First-principles data

PBEsol predicts that disorder due to antisite defects in RhSi (P2_13) (long-range order parameter S = 0.75, with 1 fully ordered and 0 fully disordered) (remark: the lattice partly rebuilt itself on relaxing; not fully relaxed) has a closest Rh···Rh contact of 2.57 Å, a d_min(Rh–Si) of 2.23 Å and a closest Si···Si contact of 2.37 Å.